First-principles data

hybrid DFT (HSE06) predicts that CdHg3SSe3 in R3m (remark: doubtful: it includes the strain energy of another functional's geometry) has an energy of mixing from CdHg3Se4 and CdHg3S4 in the P-43m structure of 4.069 meV/atom. mBEEF gives CdHg3Se2S2 in Cmm2 an energy of mixing from CdHg3Se4 and CdHg3S4 in the P-43m structure of 5.729 meV/atom.